An O atom (of a hydroxyl; neighbours Ga at 1.88 Å (which has 4 O), Ga at 2.02 Å (5 O); H at 0.975 Å; 0.97 Å from the defect) at interstitial H (charge -1; as a hydroxyl; nearest metals Ga at 2.4 Å, Ga at 2.4 Å, In at 3.0 Å, In at 3.0 Å and Zn at 3.3 Å) in amorphous In-Ga-Zn oxide (In:Ga:Zn = 3:1:1) was studied in r²SCAN (remark: such values missed their lab check; a learned potential made the glass; metals trap two of the electrons, and in HSE06 such forms are almost never as stable as charge +1; includes a lasting rearrangement of the glass; the sign means little, as η is near 1), where its C_Q(¹⁷O) equals 6.68 MHz and its quadrupole asymmetry parameter η equals 0.84.
Sc on Hf's site next to Sn on Hf's site in monoclinic HfO2 (space group P21/c) (charge 0, spin 1/2, about C1 symmetry, nucleus: O with 2 Hf at 2.14 to 2.23 Å and 1 Sc at 2.19 Å, with the most spin) was studied in r2SCAN on HSE06 geometries (remark: in a test radical the isotropic part was over 25% off the all-electron value), where its isotropic ¹⁷O HFCC equals -80.4 MHz and its ¹⁷O dipolar hyperfine coupling T (A∥ = a_iso + 2T) equals -103 MHz.
Within r2SCAN+rVV10, the reaction F* + H* → HF(g) (recombinative desorption) at two neighbouring top atoms (Ge-F and Ge-H) on Si(111) surface with all other surface sites capped by H (periodic surface cell, 1.15 nm²) is found to have a d(F–H) at the TS (bond formed) of 1.16 Å, a d(Ge–H) at the TS (bond cleaved) of 1.90 Å, a d(Ge–F) at the TS (bond cleaved) of 2.05 Å and a lower bound on the imaginary frequency of the transition state of 788 cm^-1.
The La_Zr defect in monoclinic ZrO2 (space group #14) (charge +2, spin 3/2, about C1 symmetry, nucleus: O with 1 O at 2.10 Å and 4 Zr at 2.22 to 2.45 Å, 8.09 Å from the atom with the most spin) was studied in r2SCAN on HSE06 geometries (remark: a lower, rearranged state exists), where its oxygen-17 quadrupole coupling constant (QCC) equals -6.69 MHz and its net spin within the atom's Voronoi cell equals 0.430 electrons.
An ordered monolayer of the carboxylic acid C7H6O2 (R-COOH → RCOO* + ½ H2, R = phenyl) on Re(0001) (clean surface) was studied in rev-vdW-DF2 (remark: this kind of calculation missed its lab check; at one density or more, a ring has leant over, and binds through its carbons), where its most stable coverage by energy per molecule (among 3.81, 4.36 and 5.08) equals 3.81 molecules/nm².
Within RPBE//rev-vdW-DF2, CO2* decomposition into CO* and O* on rhodium (211) precovered with 9.4 CO nm⁻² (cell cross-section 1.07 nm^2) (remark: the reactant is unbound in this method, so this means little) is found to have a barrier height from the adsorbed reactant to the transition state of 2.31 eV.
Within r²SCAN, the Au_i defect in cubic CeO2 is found to have a distance between Au and its nearest neighbor O in the +5 charge state of 2.06 Å and a distance between Au and its nearest neighbor O in the +4 charge state of 2.06 Å.
The reaction O-VO(OiPr)2* + H → O-VO(OiPr)* + iPrOH (ligand's removal by a hydrogen atom; following O-H* + VO(OiPr)3 → O-VO(OiPr)2* + iPrOH; the grafted V is bonded to one O of the surface) on SiO2(101) surface (α-cristobalite) bearing 4.9 OH/nm² as single silanols (periodic surface cell, 1.63 nm²) was studied in r2SCAN+rVV10 (remark: not checked against measurements), where its reactant adsorption energy (negative if bound) equals -0.05 eV, its energy of reaction between isolated reactants and isolated products equals -0.89 eV, its reaction energy ΔE, separated reactants → adsorbed products (before desorption) equals -2.08 eV and its energy cost of desorbing the gaseous product from the surface equals 1.20 eV.
Within GGA-PBEsol, the band of the antisymmetric Si-N stretch of NH bonded to two Si (one mode per cell) at the reacting site after the step N-H* + SiPh(OMe)3 → N-SiPh(OMe)2* + MeOH on β-Si3N4(0001) with 6.0 NH2/nm² and 6.0 NH/nm² (supercell cross-section 1.5 nm²) (remark: not checked against measurements; the product may have lower forms) is found to have an IR intensity per cell with the field normal to the surface of 97 km/mol.
Within r2SCAN+rVV10//rev-vdW-DF2, the Al–EtCp bond-breaking step Al(N(CH3)2)2(EtCp)* → Al(N(CH3)2)2* + EtCp* on Al/Ir-terminated IrAl(110) (remark: the same calculation in rev-vdW-DF2 missed its lab check; an adsorbate's ring lies on the surface, and has nearly left its metal) is found to have a barrier height from the adsorbed reactant to the transition state of 0.81 eV.
An F atom (in C4F2; bonded to C; one of 2 alike) of reacted hexafluorobutadiene (split into C4F2 (on N and Ta) and 4 × F (on Ta)) on bare cubic TaN(100), distorted (coverage 0.65 per nm²) was studied in r2SCAN ΔSCF on r2SCAN+rVV10 geometries (remark: not checked against measurements; the thin slab distorts; the surface is metastable, as it has a lower form; the slab is probably too thin, so it may be 0.4 eV off; other products may be lower), where its core-level F 1s binding-energy shift (relative to F bonded to C in gaseous C4F6, a weighted mean over 6 such atoms, after adding the adsorbate-free surface's work function) equals -4.50 eV, its initial-state part of the F 1s shift (relative to F bonded to C in gaseous C4F6, a weighted mean over 6 such atoms, after adding the adsorbate-free surface's work function) equals -1.78 eV and its final-state (screening) part of the F 1s shift (relative to F bonded to C in gaseous C4F6, a weighted mean over 6 such atoms, after adding the adsorbate-free surface's work function) equals -2.72 eV.
The band of the symmetric Ti-Cl stretch of Cl bonded to Ru and Ti (mixed with the Ru-Cl stretch of Cl bonded to Ru and Ti; one mode per cell) at the reacting site before the step TiCl3* → TiCl2* + Cl* (earlier: TiCl4 dissociates at its bond to Cl) on bare (0001)-oriented Ru (supercell cross-section 1.0 nm²) was studied in r2SCAN+rVV10, where its mean bond distance of the stretching bonds equals 2.324 Å, its Cartesian spring constant between the bonded atoms along the internuclear axis equals 7.2 eV/Å² and its contribution of the assigned motion to the band equals 71 %.